{"formula": "ordered Hf0.5Zr0.5O2", "sg": "Pc", "case": "Y_Hf–Sc_Hf complex, polar orthorhombic phase, Hf and Zr in alternate (001) planes, charge 0, atom: Y with 7 O at 2.16 to 2.35 Å, part of the defect", "xc": "PBEsol ΔSCF on r2SCAN geometries", "remark": "such values missed their lab check, which had only other elements", "Y 3d core-level binding energy shift relative to substitutional Y on the Hf site in charge state -1 [eV]": -0.02}
{"formula": "gaseous Fe(CO)4(PH3)", "case": "name: tetracarbonyl(phosphine)iron", "xc": "binary-encounter-Bethe (BEB) theory on G0W0 levels//ωB97X-D3(BJ)", "remark": "not checked against measurements", "electron-impact ionization rate constant (Maxwellian EEDF, Te = 2 eV) [m³/s]": 6.1e-16, "electron-impact ionization rate constant (Maxwellian EEDF, Te = 3 eV) [m³/s]": 3.9e-15, "electron-impact ionization rate constant (Maxwellian EEDF, Te = 5 eV) [m³/s]": 2.3e-14, "electron-impact ionization rate constant (Maxwellian EEDF, Te = 10 eV) [m³/s]": 1.2e-13}
{"formula": "the reaction acac* → CH3C(O)CHC(CH2)O* + H* on Ir(100)", "case": "acac: acetylacetonate", "xc": "RPBE//rev-vdW-DF2", "remark": "not checked against measurements", "reaction energy relative to isolated adsorbed species, without coadsorbate interactions [eV]": -0.16}
{"formula": "Ti substituting for Si at the (211) twin boundary in C11b MoSi2", "case": "substituting on the most compressed Si site, one solute atom per 0.85 nm²", "xc": "r2SCAN meta-GGA", "remark": "not checked against measurements", "E_seg relative to a substitutional site in bulk MoSi2 (negative if bound) [eV]": -0.20}
{"formula": "Al(N(CH3)2)2(Me-amd)(ads) on RhAl(110) (Al/Rh termination)", "case": "Me-amd: N,N'-dimethylacetamidinate", "xc": "r2SCAN+rVV10//rev-vdW-DF2", "remark": "the same calculation in rev-vdW-DF2 missed its lab check on binding energies", "Gibbs adsorption energy within the harmonic approximation at 400 °C and 10 Pa [eV]": -0.22}
{"formula": "amorphous mixed oxide of indium, gallium and zinc in the atomic proportions 1:1:2", "case": "O atom (bonded to 1 In, 1 Ga and 1 Zn; 3.62 Å from the defect) at two interstitial H from a split H2 (charge 0; as one H on metal and a hydroxyl; the metals nearest to either H are Zn at 1.6 Å, Zn at 2.5 Å, In at 2.6 Å, In at 2.6 Å and In at 2.8 Å)", "xc": "LAK on r2SCAN geometries", "remark": "such values missed their lab check; a learned potential made the glass", "C_Q(¹⁷O) [MHz]": 5.25}
{"formula": "amorphous In-Zn-O with In:Zn = 1:1", "case": "metal atom (of those within 4 Å) whose 1s level changes most at interstitial H (charge +1)", "xc": "HSE06 on r2SCAN geometries", "remark": "such values missed their lab check, which had only other elements; a learned potential made the glass; some sites include a lasting rearrangement of the glass", "mean absolute nuclear quadrupole coupling constant C_Q of indium-115 across 14 sites where that atom is indium [MHz]": 217, "¹¹⁵In nuclear quadrupole coupling constant C_Q (absolute value, minimum over 14 indium sites) [MHz]": 57, "highest absolute value of C_Q(¹¹⁵In) across 14 sites occupied by indium [MHz]": 341, "SD (1σ) of abs(C_Q) for ¹¹⁵In over 14 In sites [MHz]": 89, "mean absolute nuclear quadrupole coupling constant C_Q of indium-115 across the 5 sites with 5 bonded oxygen neighbours [MHz]": 258, "mean absolute nuclear quadrupole coupling constant C_Q of indium-115 across the 8 sites with 6 bonded oxygen neighbours [MHz]": 184}
{"formula": "TiSi2", "sg": "Fddd", "case": "randomly placed Cl atoms on Si sites, 2.9 per 100 lattice sites, or 4% of the Si sites", "xc": "DFT (PBEsol)", "ρ [g cm⁻³]": 4.18, "relative volume difference from the pristine crystal with the same number of sites (uncertain by 0.5 percentage points or more) [%]": 0.6}
{"formula": "aqueous cleavage of the Si-H bond of SiH-H on an edge of a ten-atom cage cut from silicon and capped with H, as on a (100) face (a cluster model of silicon) by OH⁻ with N(CH3)4⁺", "case": "associative mechanism, 3 additional explicit waters, preformed etchant complex at 1 mol/L", "xc": "ωB97M-V/SMD//B3LYP-D4", "remark": "this method missed its lab check", "electronic energy of the product complex relative to the isolated reactants [kJ mol⁻¹]": -110.8}
{"formula": "β-Si3N4(0001) with NH2 and NH coverages of 6.0 and 6.0 nm⁻²", "case": "band of the N-H stretch of weakly hydrogen-bonded NH bonded to Ru and Si (one mode per cell) at the reacting site after the step N-H* + Ru(EtCp)(dmpd) → N-Ru(EtCp)* + Hdmpd (dmpd = 2,4-dimethylpentadienyl), cell covering 1.5 square nanometres", "xc": "DFT (PBEsol)", "remark": "not checked against measurements; the product may have lower forms; rough, from few k-points", "per-cell infrared absorption intensity summed over x and y in the surface plane [km/mol]": 67}
{"formula": "Ge(110), with one H on each top Ge atom", "case": "etch step (*Ge)(*GeH)2GeCl + HCl(g) → (*GeH)2GeCl2 + *GeH (HCl breaking the Ge-Ge back bond), 1.36 nm² cell", "xc": "HSE06-D3(BJ)//r2SCAN+rVV10 with a ωB97M-V cluster correction", "remark": "not checked against measurements", "energy change on adsorption of the intact reactant (negative if bound) [eV]": -0.20, "reaction energy ΔEr (product relative to isolated reactants) [eV]": -0.07}
{"formula": "dissociation of adsorbed SiCl2 into SiCl* and Cl* on the Ni/Si-terminated (111) surface of NiSi at a Cl precoverage of 3.5 nm⁻²", "case": "1.16 nm² of surface per periodic cell", "xc": "RPBE//rev-vdW-DF2", "remark": "the saddle has no imaginary mode on a rigid slab; the surface itself rearranges", "energy barrier for the surface reaction from the adsorbed initial state [eV]": 0.32, "activation energy of the reverse reaction from the separately adsorbed products [eV]": 0.90, "coverage-induced shift of the transition-state energy from its clean-surface value, both relative to the gas phase [eV]": 0.66}
{"formula": "amorphous mixed oxide of indium, gallium and zinc in the atomic proportions 5:1:3", "case": "O atom (bonded to 1 Ga and 3 Zn; 2.50 Å from the defect) at interstitial H (charge -1; as a hydroxyl; nearest metals Zn at 2.6 Å, Zn at 2.6 Å, In at 2.6 Å, In at 2.6 Å and Ga at 2.7 Å)", "xc": "HSE06 on r2SCAN geometries", "remark": "such values missed their lab check; a learned potential made the glass; metals trap two of the electrons, and in HSE06 such forms are almost never as stable as charge +1; includes a lasting rearrangement of the glass", "C_Q(¹⁷O) [MHz]": 3.31}
{"formula": "amorphous mixed oxide of indium, gallium and zinc in the atomic proportions 2:1:3", "case": "O atom (bonded to 2 In, 1 Ga and 1 Zn; 3.44 Å from the defect) at interstitial H (charge +1; as a hydroxyl; nearest metals In at 2.5 Å, In at 2.6 Å, Ga at 2.6 Å, Zn at 2.7 Å and In at 2.7 Å)", "xc": "HSE06 on r2SCAN geometries", "remark": "such values missed their lab check; a learned potential made the glass", "C_Q(¹⁷O) [MHz]": 2.81}
{"formula": "reaction Al(dmap)(CH3)2* → Al(CH3)2* + dmap* on Ni(111)", "case": "dmap: 1-dimethylamino-2-propoxide", "xc": "harmonic transition-state theory on r2SCAN+rVV10//rev-vdW-DF2", "remark": "the same calculation in rev-vdW-DF2 missed its lab check on barriers; a pose with a barely broken bond is lower; only an estimate, as no saddle converged; further bonds break past the saddle", "log₁₀ of the forward rate constant kf (s⁻¹) at 200 °C": 1.7, "log₁₀ of the forward rate constant kf (s⁻¹) at 300 °C": 3.5, "log₁₀ of the forward rate constant kf (s⁻¹) at 400 °C": 4.8}
{"formula": "gallium phosphide", "case": "Hf_Ga, charge -1, spin 1, about C3v symmetry, nucleus: P with 3 Ga at 2.34 Å and 1 Hf at 2.48 Å, 2.48 Å from the atom with the most spin, mean of 3 alike", "xc": "HSE06 hybrid DFT", "remark": "the isotropic part lacks core polarization", "³¹P HFC Axx (principal value of smallest magnitude) [MHz]": -48.0, "³¹P hyperfine parameter Ayy (principal value of intermediate magnitude) [MHz]": -48.9, "³¹P A-tensor principal component of greatest magnitude [MHz]": -50.4}